DFT results

r2SCAN+rVV10 run on rhombohedral Sb2Te2Se(0001) covered by orthorhombic ThS2(001) finished: ideal work of separation = 0.48 J/m^2, shortest interfacial contact distance = 3.34 Å, interfacial dipole energy = 0.49 eV
r2SCAN+rVV10 run on Fm-3m HoAs(100) on Fm-3m PbF2(110) finished: shortest interfacial contact distance = 2.23 Å, interfacial dipole energy = 1.34 eV
r2SCAN+rVV10 with HSE06 band edges run on Ru(0001) on SiC(110) (zinc blende structure) finished: φBn = 0.81 eV
r2SCAN with HSE06 band edges run on CoTl electrode on a-HfO2 (remark: a learned potential made the glass; doubtful) finished: φBp = 3.924 eV
r2SCAN with HSE06 band edges run on TiB2 on an AlGaN2(10-10) substrate (remark: this method failed its lab check) finished: φBn = 1.83 eV, φBp = 2.35 eV
r2SCAN+rVV10 run on tetragonal AlInP2(100) [zincblende (110)] covered by tetragonal AlInAs2(112) [zincblende (110)], fit 3 finished: work of separation W_sep = 1.94 J/m^2, shortest interfacial contact distance = 2.37 Å, dipole at the interface = -0.18 eV
r2SCAN with HSE06 band edges run on ScNiSi on a ZnO(0001) substrate (remark: this method failed its lab check) finished: φBn = -0.24 eV, φBp = 2.74 eV
r2SCAN with HSE06 band edges run on InBi on a Si(100) substrate (remark: this method failed its lab check) finished: φBn = 0.86 eV, φBp = 0.26 eV
r2SCAN run on Cl in an interstitial site at the interface between HfSi2(010) and the Si(001) substrate, 1.69×10¹⁴ per cm² (remark: another sort of site lies lower; the contact is strongly strained; a lone dopant may differ; an idealized interface; this method failed its lab check) finished: segregation energy from bulk Si = -2.69 eV, interface segregation energy with respect to a bulk-like site in HfSi2 = -1.60 eV, partitioning energy (bulk HfSi2 minus bulk Si) = -1.09 eV
r2SCAN+rVV10 run on ZrN(100)/monolayer PdSe2 junction (remark: the sheet didn't stay whole) finished: unrelaxed interfacial cleavage energy = 3.110 J/m^2, monolayer–substrate separation = 2.699 Å, contact work function = 2.167 eV, change in vacuum level upon adsorption of the 2D material = 2.741 eV
r2SCAN+rVV10 with HSE06 band edges run on tetragonal Na2HgO2(001)/tetragonal Ba3SiO5(001) interface finished: Ev(Na2HgO2) - Ev(Ba3SiO5) = -1.53 eV, Ec(Na2HgO2) - Ec(Ba3SiO5) = -3.68 eV
r2SCAN+rVV10 run on tetragonal Pd4Se(001) covered by tetragonal FeNi(001) finished: ideal work of separation = 4.20 J/m^2, shortest interfacial contact distance = 2.45 Å, work function of FeNi minus that of Pd4Se = 0.05 eV